Computed values

According to r²SCAN+rVV10, the reaction Ga-O + HCl → Ga-Cl + H-O of one molecule with one Ga-O bond in non-crystalline InGaZnO4 (at one 1.92 Å bond picked as typical, with the attacked Ga bonded to 5 O, and the leaving O to 1 Ga, 2 Zn and 1 In at angles of 102°, 105° and 109° to the bond, in the product) (remark: a learned potential made the glass; other bonds change too; the molecule falls apart with no barrier; the attacked bond doesn't fully break) has a partial charge of the attacked gallium from Bader analysis of 1.89 e, a Bader charge q(O) of the leaving atom of -1.30 e, a QTAIM charge of the molecule's Cl atom of -0.62 e and a transferred-H Bader charge of 0.64 e.